1. Pca2_1 Hf0.5Zr0.5O2 (100) slab in vacuum (12 cation layers), polar c axis, layer-by-layer Hf/Zr ordering, no adsorbates: r²SCAN+rVV10 (remark: the same calculation in HSE06 missed its lab check; the k-mesh can miss a band edge) ionization energy from the bulk VBM at the positive polar surface 7.67 eV, bulk-referenced ionization potential of the negatively polarized surface 8.13 eV
2. Pca2_1 HfO2 (111) slab in vacuum (3 cation layers), P along [001], double-sided H2O adsorption (4 per face) with 1 H⁺ removed at P+ and re-adsorbed at P−, all per 45 Å² cell: one-shot HSE06 on r²SCAN+rVV10 orbitals and geometries (remark: this method missed its lab check; some molecules are loosely bound and turn easily; sensitive to the arrangement of H; the k-mesh can miss a band edge) ionization energy from the bulk VBM at the positive polar surface 6.94 eV, bulk-referenced ionization potential of the negatively polarized surface 6.07 eV